Calculated properties

Q: What does LDA give for SrCd2F6 (P-31m)?
A: The ΔE_f is -2.9 eV/atom.

Task: estimate the SOGGA result for rhombohedral BeMg₃Se₄ (R3m, No. 160).
Answer: orientationally averaged effective hole mass (harmonic average) 0.465 m0

Q: What does SevenNet-l3i5 (machine-learned potential) give for MnCo5Pt2 (I4/mmm)?
A: The bulk modulus is 177 GPa.

Q: What does vdW-DF3-opt1 give for hexagonal Hf₃Sn (P6₃/mmc, No. 194)?
A: The D(E) averaged from about 0.2 eV below to about 0.2 eV above E_F is 0.751 states/eV per atom.